Calculated properties

At the rev-vdW-DF2//r2SCAN+rVV10 level, the reaction HfCl4 → HfCl3* + Cl* at a full inhibitor layer of HCOOH (bound by HCOOH → CHO2* + ½ H2; 7.6 per nm²) on Ru(0001) (clean surface) (cell footprint 1.57 nm²) (remark: not checked against measurements; from a constrained structure, not a true saddle; the inhibitors move aside, over an unknown barrier) shows a transition-state energy relative to the separated reactants of 0.49 eV, an activation energy E_a referenced to the adsorbed state of 1.20 eV and a transition-state energy difference between the inhibited and uninhibited surfaces (inhibited − uninhibited, each at its best site) of 2.81 eV.

At the rev-vdW-DF2//r2SCAN+rVV10 level, the reaction SiH4 → SiH3* + H* on amorphous HfO2 surface with an OH density of 6.7 nm⁻² (cell footprint 1.19 nm²) (remark: r2SCAN+rVV10 missed its lab check on barriers; a higher saddle may lie on the way; one patch of a glass that a learned potential made; other bonds change too; the saddle covers only part of the step) shows an activation energy E_a referenced to the adsorbed state of 0.86 eV and a transition-state energy relative to the separated reactants of 0.54 eV.

According to rev-vdW-DF2//r2SCAN+rVV10, the reaction O-Si(nPr)Cl2* + H2O → O-Si(nPr)Cl(OH)* + HCl (co-reactant's ligand exchange; following O-H* + Si(nPr)Cl3 → O-Si(nPr)Cl2* + HCl; the grafted Si is bonded to one O of the surface) on amorphous SiO2 surface with an OH density of 4.1 nm⁻² (cell cross-section 1.45 nm² parallel to the surface) (remark: not checked against measurements; one patch of a glass that a learned potential made) has a binding energy before reaction (negative if bound) of -0.50 eV, a reaction energy ΔE, separated reactants → separated products of -0.16 eV, an E(adsorbed products) − E(separated reactants), before desorption of -0.38 eV and a desorption energy of the gaseous product of 0.22 eV.

According to PBEsol, randomly placed Co vacancies in CoAl (space group Pm-3m) (6.1 per 100 lattice sites, or 12% of the Co sites) has a r.m.s. atomic displacement √⟨u²⟩ relative to the lattice sites of 0.05 Å and a largest principal strain against the perfect crystal at equal volume (in any cell, uncertain by up to 2 points) of 0.4 %.

According to LC-ωPBE-D3(BJ)/SMD//B3LYP-D4, the aqueous oxidation of the Si-Si bond of SiH(SiH3)2-SiH3 (a cluster model of silicon) by peracetic acid with HF (3 further explicit waters, etchant at 1 mol/L, its parts already together, one-step oxidation) (remark: this method missed its lab check; the change with temperature is unreliable) has a log10 of the per-bond transition state theory rate in s⁻¹ at 80 °C with 1 M preformed etchant complex of -8.8.

According to r2SCAN+rVV10//rev-vdW-DF2, Co(acac) adsorbed on Co(0001) (acac: acetylacetonate) (remark: the same calculation in rev-vdW-DF2 missed its lab check) has a formation energy relative to Co(s), CH4(g), H2O(g) and H2(g) of 5.34 eV.

According to r2SCAN+rVV10, Me2AlCl on bare Cu(111) (undissociated, 1.14 molecules/nm²) has a shortest interfacial Al-Cu bond, adsorbate Al to substrate Cu of 2.63 Å, a shortest interfacial Cl-Cu bond, adsorbate Cl to substrate Cu of 2.39 Å, a largest change in Al–Cl bond distance upon adsorption of 0.164 Å and a largest change in Al–C bond distance upon adsorption of 0.034 Å.

According to r2SCAN+rVV10, dichlorobis(cyclopentadienyl)hafnium adsorbed on Mo(110) (clean surface) (cell footprint 1.12 nm²) has a change in surface dipole moment per simulation cell upon adsorption (positive when its positive end faces outward) of 1.04 e Å, an adsorption-induced change in work function, ΔW of -1.72 eV, a vibrational zero-point term in the adsorption energy of -0.04 eV and a harmonic ΔS of adsorption at 250 °C and 1 bar of -198 J/(mol K).